Calculations on Co2RuSi (Fm-3m) with PBE+D2 yield a calculated band gap of 0.0 eV.
With PBE, we obtain for LiErSe2 (R-3m) a magnetic moment of 0.7 μB/atom.
With EAM (force field), we obtain for Fe3Co2Pt intermetallic (P-3m1, No. 164) a shear modulus (Hill average) of 80.38 GPa, a Young's modulus (Hill average) of 215.9 GPa, an elastic constant C11 of 377.2 GPa, an elastic constant C12 of 170.7 GPa, an elastic constant C13 of 139.5 GPa and an elastic constant C33 of 404.8 GPa.
With r²SCAN, we obtain for barium calcium tungsten oxide (Ba2CaWO6) (I4/m, No. 87) (under biaxial strain of -3% in the (110) plane) (remark: doubtful) an electron effective mass of 0.85 m_e.